Computed values

We ran r2SCAN on an O atom (bonded to 2 Ga and 1 Zn at 1.82 to 2.06 Å) in amorphous Ga-Zn-O with Ga:Zn = 1:1 (defect-free, melt-quenched sample 4) (remark: such values missed their lab check; a learned potential made the glass) and found that its quadrupole coupling C_Q of ¹⁷O is 6.00 MHz and its field-gradient asymmetry η is 0.32.
When an F atom (in a molecule with no bond to the surface; bonded to Cl; F-Cl 1.60 Å) of intact adsorbed ClF3 on HfO2(-111) (monoclinic, fluorinated, F coverage 18.3 nm⁻²) (adsorption density 0.76 nm⁻²) is calculated with r2SCAN on r2SCAN+rVV10 geometries (remark: the surface is metastable, as it has a lower form; partly dissociated, with a bond stretched by over 18%; a bond of the surface opens), the Bader charge of F (ground state) is -0.37 e.
When the gas-phase dissociation Ti(C5Me5)H3⁻ → Ti(C5Me5)H2 + H⁻ is calculated with ωB97M-V//ωB97X-D3(BJ) (remark: not checked against measurements), the dissociation energy at 0 K is 2.70 eV.
We ran PBEsol on r2SCAN+rVV10 geometries on the Ru/o-ZrO2/Ru stack in short circuit ((111)-oriented Pca2_1 film, (0001)-oriented metal) (6 cation planes thick, hcp Ru strained to fit the film, abrupt single-domain model, polarization counted from cubic fluorite, with 1/2 O removed for each outermost cation at its top interface, polarized toward the top interface) (remark: not checked against measurements; includes any change in the interface's reconstruction) and found that its energy change from the stoichiometric interface (relative to O2 at 0 K, uncorrected) is 3.47 eV per O removed.
We ran optB88-vdW on rev-vdW-DF2 geometries on an ordered monolayer of the phosphonic acid C4H11O3P (R-PO(OH)2 → RPO3* + H2, R = butyl) on clean (110) facet of RuAl (grafting density 3.19 molecules/nm², 2 per simulation cell) (remark: this kind of calculation missed its lab check; r2SCAN+rVV10's magnetism here may be an artefact; such changes were mostly too negative; noisy by about 0.05 eV; the molecules pull a cation off the surface, and may etch it) and found that its change in work function on coating is -1.36 eV.
When the removal of one surface atom as SiF4(g) on restructured a-SiO2 with F after adsorption of 4.1 HF molecules per nm² (periodic surface cell, 1.45 nm² in area) is calculated with HSE06//r2SCAN+rVV10 (remark: not checked against measurements; a rebuilt layer, which a real surface needn't reach; an upper bound; one patch of a glass that a learned potential made), the removal energy (at the easiest site found, with any ligands taken from the surface) is 1.52 eV.
When the gas-phase dissociative ionization e⁻ + SnH3(hmds) → SnH2(hmds) + H⁺ + 2 e⁻ (hmds: bis(trimethylsilyl)amido) is calculated with r2SCAN-D4//ωB97X-D3(BJ) (remark: not checked against measurements), the thermochemical threshold energy at 0 K is 16.58 eV.
We ran HSE06 on r2SCAN geometries on a metal with a share of the trapped electrons at an O vacancy (charge 0) in amorphous InGaZnO4 of low density (4.75 g/cm³) (remark: such values missed their lab check, which had only other elements; a learned potential made the glass; some sites aren't minima in HSE06; some sites include a lasting rearrangement of the glass) and found that its size of the quadrupole coupling C_Q of ¹¹⁵In (mean over 34 sites where that is In) is 273 MHz, its size of the quadrupole coupling C_Q of ¹¹⁵In (lowest of 34 sites where that is In) is 123 MHz, its size of the quadrupole coupling C_Q of ¹¹⁵In (highest of 34 sites where that is In) is 471 MHz, its scatter (1σ) of the size of the quadrupole coupling C_Q of ¹¹⁵In (over 34 sites where that is In) is 92 MHz, its size of the quadrupole coupling C_Q of ¹¹⁵In (mean over the 16 sites where it's bonded to 3 O) is 309 MHz and its size of the quadrupole coupling C_Q of ¹¹⁵In (mean over the 16 sites where it's bonded to 4 O) is 238 MHz.
When inward diffusion of Cl at the Rh(110) surface (1.6 Cl atoms/nm², from its most stable site on the surface to that 2.15 to 4.3 Å deep) is calculated with BEEF-vdW on rescaled rev-vdW-DF2 geometries (remark: not checked against measurements; a lower route may have been missed), the overall barrier (without zero-point energy) is 7.55 eV.
When the Si–B complex (Si_{C}–B_{C}) in 4H-carborundum (4H polytype, charge 0, spin 1/2, on the quasi-cubic site of C and the quasi-cubic site of C, about C1 symmetry, nucleus: Si with 3 C at 1.87 to 1.88 Å and 1 Si at 2.20 Å, 4.91 Å from the atom with the most spin) is calculated with HSE06 (remark: the isotropic part lacks core polarization), the principal ²⁹Si hyperfine value (smallest in size) is -24.3 MHz, the principal ²⁹Si hyperfine value (middle in size) is -25.6 MHz and the principal ²⁹Si hyperfine value (largest in size) is -53.5 MHz.
When an ordered monolayer of the carboxylic acid C7HF5O2 (R-COOH → RCOO* + ½ H2, R = pentafluorophenyl) on bare Au(111) surface (grafting density 2.75 molecules/nm², 1 per simulation cell) is calculated with rev-vdW-DF2 (remark: without the herringbone reconstruction), the mean number of bonds to the surface is 2 per molecule and the mean bond length from the molecule's O to the surface's Au is 2.28 Å.
When wz-ZnO with In and compensating vacancies on 8.33% and 4.17% of the cation lattice sites, respectively (zero stress, one Zn42In4O48 SQS supercell, best unconstrained minimum-energy path found for switching 48 f.u.) is calculated with r2SCAN+rVV10, the volume per cation site (at the transition state) is 24.28 Å³, the c/a ratio (at the transition state) is 1.581 and the computed band gap (at the transition state) is 1.06 eV.
We ran transition-state theory on rev-vdW-DF2//r2SCAN+rVV10 on the reaction AsH3(g) + CH3* → AsH2* + CH4(g) (exchange with a surface group; the molecule's H atom bonds to the surface group's C atom, and the rest of the molecule stays on the surface) at a surface In atom on otherwise adsorbate-free InP(110) surface (neighbouring P capped by H, 1.47 nm² simulation cell) (remark: not checked against measurements) and found that its log10 of the rate of crossing the barrier in s⁻¹ (from the gas at 1 Torr, per free site, 400 °C) is -0.8, its log10 of the rate of crossing the barrier in s⁻¹ (from the gas at 1 Torr, per free site, 550 °C) is -0.3, its log10 of the rate of crossing the barrier in s⁻¹ (from the gas at 1 Torr, per free site, 700 °C) is 0.1, its log10 of the rate constant of crossing the barrier in s⁻¹ (from the adsorbed state, 400 °C) is 5.6, its log10 of the rate constant of crossing the barrier in s⁻¹ (from the adsorbed state, 550 °C) is 6.7 and its log10 of the rate constant of crossing the barrier in s⁻¹ (from the adsorbed state, 700 °C) is 7.5.
We ran PBEsol on the rearranged defect that began as C on W's site in Al5W [P6322] (remark: not checked against measurements; a host atom left its site as it relaxed) and found that its formation energy relative to that of C's most stable site (extreme Al-rich limit, where a native defect costs no energy) is 0.20 eV, its formation energy relative to that of C's most stable site (extreme W-rich limit, where a native defect costs no energy) is 2.66 eV and its formation energy relative to that of C's most stable site (chemical potentials midway between their two extremes) is 1.43 eV.
We ran HSE06-D3(BJ) on r2SCAN+rVV10 geometries on a heterobilayer with ZrS2 on top of polar CuGaP2Se6 (commensurate √3×√3 on 1×1 cells, rotated by 30°, strain applied to the polar layer, as its dipole turns from pointing away from ZrS2 to pointing at it) (remark: not checked against measurements) and found that its change in the electrostatic potential step (vacuum above minus below) is 0.668 V.
When rearranged bare-surface C54-TiSi2(001) with 15.3 N atoms per nm² adsorbed (periodic surface cell, 1.57 nm² in area) is calculated with r2SCAN+rVV10 (remark: a rebuilt layer, which a real surface needn't reach; from a provisional projection), the mean ICOHP of the intact back bonds to Ti before the modification (surface Si bonded to 4 N of the added atoms) is -2.13 eV and the mean ICOHP of the intact back bonds to Ti after the modification (surface Si bonded to 4 N of the added atoms) is -0.42 eV.
When an O atom (of a hydroxyl; neighbours Ga at 1.87 Å (which has 4 O), Zn at 2.16 Å (5 O); H at 0.971 Å; 0.97 Å from the defect) at interstitial H (charge -1; as a hydroxyl; nearest metals Ga at 2.3 Å, Zn at 2.6 Å, Zn at 2.7 Å, Ga at 2.7 Å and Ga at 3.4 Å) in amorphous Ga-Zn-O with Ga:Zn = 1:5 is calculated with LAK ΔSCF on r2SCAN geometries (remark: a learned potential made the glass; metals trap two of the electrons, and in HSE06 such forms are almost never as stable as charge +1; without the cell's charged background, about 0.2 eV higher per unit of positive charge), the core-level O 1s binding-energy shift (relative to its element's mean in the defect-free film) is 1.16 eV.
When an O atom (bonded to 3 Ga; 3.79 Å from the defect) at interstitial H (charge -1; as H on metal; nearest metals Ga at 1.8 Å, In at 2.0 Å, In at 2.1 Å, Ga at 3.0 Å and Ga at 3.6 Å) in amorphous In-Ga-O with In:Ga = 1:2 is calculated with r2SCAN (remark: such values missed their lab check; a learned potential made the glass; usually not the lowest form at this charge), the quadrupole coupling C_Q of ¹⁷O is 4.82 MHz and the field-gradient asymmetry η is 0.61.
When an N atom (in C7H13N2Ti; bonded to 2 C and Ti; accepting an H bond from N) of the adsorbed product of the step N-Ti(C5H5)(NMe2)2* + NH3 → N-Ti(C5H5)(NH2)(NMe2)* + HNMe2 (earlier: TiCp(NMe2)3 binds at N-H and loses NMe2 as HNMe2) on TiN(111) with a complete NH monolayer at the would-be N positions (adsorption density 1.08 nm⁻²) is calculated with PBEsol ΔSCF on r2SCAN+rVV10 geometries (remark: not checked against measurements; an idealized termination; the product may have lower forms; the hole is probably overscreened in this small cell), the core-level N 1s binding-energy shift (relative to N bonded to 2 C and Ti in gaseous TiCp(NMe2)3, after adding the adsorbate-free surface's work function) is -1.88 eV.
We ran HSE06 band edges on the r2SCAN+rVV10 line-up on a shorted capacitor of wurtzite ZnO (0001) between W(110) electrodes (8 cation planes thick, bcc W strained to fit the film, single domain) (remark: this method missed its lab check; an interface reacted; sensitive to the k-mesh; a band edge is near the Fermi level in r2SCAN+rVV10, so carriers may spill into the film) and found that its electron barrier (interface that the polarization points away from) is -0.37 eV, its electron barrier (interface that the polarization points toward) is -0.19 eV, its hole barrier (interface that the polarization points away from) is 2.92 eV and its hole barrier (interface that the polarization points toward) is 2.73 eV.
We ran r2SCAN on a Ga atom (bonded to 4 O; 3.74 Å from the defect) at an O vacancy with one H 3.0 Å away (charge -1; as H on metal; the missing O was bonded to 2 Ga and 2 Zn; the metals nearest to the vacant site are Ga at 1.1 Å, Ga at 1.7 Å, Zn at 2.5 Å, Ga at 3.2 Å and Zn at 3.4 Å) in amorphous Ga-Zn-O with Ga:Zn = 2:1 (remark: not checked against measurements; a learned potential made the glass; metals trap two of the electrons; includes a lasting rearrangement of the glass; without the cell's charged background, about 0.2 eV higher per unit of positive charge; with the core hole its sign may differ) and found that its initial-state Ga 1s binding-energy shift (relative to its element's mean in the defect-free film) is -0.16 eV and its initial-state Ga 1s binding-energy shift (relative to the same atom without the defect) is -0.20 eV.
We ran rev-vdW-DF2 on the reaction Ni(CH2CHCH2)2* → Ni(CH2CHCH2)(CH2CHCH)* + H* on Ni/Si-terminated NiSi(111) precovered with 5.2 CH3 per nm² (1.16 nm² cell) (remark: the surface itself rearranges; the layer rearranges into a higher form than its reference, and a lower one may exist) and found that its C-H distance in the transition state (breaking bond) is 1.38 Å, its magnitude of the transition state's imaginary frequency (rigid slab) is 1064 cm-1, its net Bader charge on the adsorbate in the transition state is -1.88 e and its zero-point correction to the forward barrier is -0.13 eV.
When the homogeneous gas-phase protolytic reaction between GeH(OCH3)3 and CH3OH producing Ge(OCH3)4 and H2 is calculated with PBE0-D3(BJ)//ωB97X-D3(BJ) (remark: the same calculation in ωB97M-V missed its lab check on activation energies), the activation enthalpy at 298 K (from separated reactants, singlet path) is 124.9 kJ/mol.
We ran r2SCAN+rVV10 on the reaction Zn-O + HF → Zn-F + H-O of one molecule with one Zn-O bond in ZnSnO3 in the amorphous state (representative Zn–O bond of 1.99 Å, attacked Zn 4-coordinated by O, leaving O bonded to 4 Zn at 90°, 109° and 113° to the bond, product state) (remark: a learned potential made the glass; other bonds change too; the molecule falls apart with no barrier) and found that its Bader charge of the attacked Zn is 1.33 e, its Bader charge of the leaving O is -1.27 e, its Bader charge of the molecule's F is -0.79 e and its Bader charge of the transferred H is 0.61 e.
When the gas-phase reaction Cu(hfac)(PH3) → Cu(hfac) + PH3 (hfac: hexafluoroacetylacetonato) is calculated with ωB97M-V//PBE0-D3(BJ) (remark: this method missed its lab check), the Gibbs energy of reaction at 700 K and 1 bar is 42 kJ/mol.
When Ti on W's site in 2H-WS2 [P63/mmc] (net spin 1 μB at charge -1 and 0 μB at charge -2) is calculated with DD-r2SCAN (remark: an unsure charge correction), the mass-weighted displacement ΔQ between the charge states (-1/-2) is 0.67 amu^½ Å and the largest displacement of an atom between the charge states (-1/-2) is 0.02 Å.
We ran r2SCAN on interstitial H at the core of the 30° Shockley partial dislocation with Al core atoms in aluminium arsenide (AlAs) [F-43m] (Burgers vector 1/6⟨112⟩, line along ⟨110⟩, glide plane (111), core structure: glide set, with its core atoms paired along the line, one defect per 16.1 Å of line) (remark: this method missed its lab check in Si; includes the potential of a charged line, which depends on the cell) and found that its binding energy to the dislocation (positive if they attract, Fermi level 0.69 eV above the valence band) is 2.27 eV and its binding energy to the dislocation (positive if they attract, Fermi level 1.4 eV above the valence band) is 1.09 eV.
We ran r2SCAN on Sn solute atom at a CSL interface of Mo(110) and Ru(0001) (one impurity atom per 1.05 nm², near-coincidence match of 15:16 surface cells, in-plane rotation 24.7°, misfit accommodated by straining the ruthenium 3% and 0.9%) (remark: not checked against measurements; an idealized interface, with no sites tried inside the Ru) and found that its free-surface segregation energy from a substitutional site in bulk Mo (negative if bound) (solute on the Mo fracture surface) is -2.40 eV.
When S in-diffusion at Si-terminated IrSi(011) (a, b, c labelled so that b < a < c, 1.3 S atoms per square nanometre, from the lowest-energy site no deeper than 2.15 Å to the lowest-energy site between 2.15 and 4.3 Å deep) is calculated with RPBE on rescaled rev-vdW-DF2 geometries (remark: not checked against measurements; metastable, as a structure with a displaced host atom lies over 1 eV lower; a whole plane shifted sideways, so it may depend on the slab's size), the overall barrier (without zero-point energy) is 1.29 eV.
When an O atom (bonded to 3 Ga; 2.64 Å from the defect) (the lower in coupling of 2 such) at an O vacancy with one H 4.0 Å away (charge +1; as H on metal; the missing O was bonded to 3 Ga; the metals nearest to the vacant site are Ga at 1.7 Å, Ga at 2.1 Å, Ga at 2.4 Å, Ga at 3.0 Å and Ga at 3.4 Å) in amorphous Ga-Zn-O with Ga:Zn = 5:1 is calculated with r2SCAN (remark: such values missed their lab check; a learned potential made the glass; includes a lasting rearrangement of the glass), the quadrupole coupling C_Q of ¹⁷O is 4.82 MHz and the field-gradient asymmetry η is 0.64.
When an extra W atom in amorphous LaAlO3 (mean over cells' lowest sites) is calculated with DD-PBE0 on r2SCAN geometries (remark: not checked against measurements; a learned potential made the glass), the transition level above valence band (+6/+5) is 2.91 eV, the transition level above valence band (+5/+4) is 3.19 eV, the transition level above valence band (+4/+3) is 3.82 eV, the transition level above valence band (+3/+2) is 4.11 eV, the transition level above valence band (+2/+1) is 4.55 eV and the transition level above valence band (+1/0) is 4.58 eV.
We ran r2SCAN on a pair of substitutional Al and Cl atoms on the Mo sublattice of molybdenum (Mo) [Im-3m] (108 atoms in the defect-free supercell) (remark: this method missed its lab check on indium's pairs in Cu and Ag; may not be converged with the k-mesh) and found that its binding energy (of the most stable configuration found, positive if they attract) is 0.027 eV.